First-principles data

PBE0-D3(BJ) gives gaseous [InF]2 a coordination bond length In-F, central atom to ligand of 2.203 Å, an intrinsic atomic orbital charge on the central In of 0.61 e, a central-atom In charge from Bader charge analysis of 0.82 e and a through-space distance between the two central atoms of 3.532 Å. ωB97X-D3(BJ) predicts that the product complex of the gas-phase ligand exchange InF3 + AlCl3 → InClF2 + AlCl2F (singlet) has an indium–fluorine distance for the bond that the reaction cleaves of 4.14 Å, an indium-fluorine bond order from Mayer analysis for the bond that the reaction breaks of 0.00, an aluminum–chlorine distance for the bond that the reaction cleaves of 4.67 Å, an aluminum-chlorine bond order from Mayer analysis for the bond that the reaction breaks of 0.00, a r_In–Cl (bond formed during the reaction) of 2.27 Å and a Mayer bond order of the new In–Cl bond made by the reaction of 1.11. ωB97X-D3(BJ) gives gaseous InF(NH2)2 (name: diamidofluoroindium) an In–F separation of 1.962 Å, an In–N distance (center to ligand) of 1.999 Å, a F-In-N bond angle of 113 deg and an angle between two In–N bonds of 135 deg. ωB97X-D3(BJ) predicts that gaseous InFBr2 (name: dibromofluoroindium) has an In–F separation of 1.932 Å, an In–Br distance (center to ligand) of 2.408 Å, an angle between two In–Br bonds of 126 deg and a Br-In-F bond angle of 117 deg.